Ti5SiSb3 (P63/mcm) by PBEsol => atomic volume 17 Å³ per atom
CsKC4Bi3Se (Pm) by r²SCAN+rVV10 => atomic volume 26 Å³ per atom
Y2Hf2NbN6 (C2/m) by r²SCAN => atomic volume 13 Å³ per atom
YPd2 (Fd-3m) by r²SCAN => atomic volume 19 Å³ per atom
Cs2AgCuTeS (P2/m) by HSE06+D3 => atomic volume 28 Å³ per atom
Ga3IO8 (Cmmm) by optB86b-vdW => atomic volume 11 Å³ per atom
ZnBe3Te4 (P3m1) by r²SCAN => atomic volume 24 Å³ per atom
Ni2Ir5Pt2 (P-3m1) by r²SCAN => atomic volume 14 Å³ per atom
Cs2NiW3O12 (R32) by r²SCAN+U => atomic volume 14 Å³ per atom
Ti2V2Mo6ZnGe3C8 (Aem2) by r²SCAN => atomic volume 12 Å³ per atom
LuO(OH) (Pnma) by r²SCAN => atomic volume 13 Å³ per atom
CuAlSn2As4 (I-4) by r²SCAN => atomic volume 25 Å³ per atom
Be2SeS (I-42d) by HSE06+D3 => atomic volume 15 Å³ per atom
BiSc3(BO3)4 (R3) by r²SCAN => atomic volume 11 Å³ per atom
MgNi2O4 (I41/amd) by r²SCAN+U => atomic volume 10 Å³ per atom
ZrSi3S8 (P21) by r²SCAN+rVV10 => atomic volume 23 Å³ per atom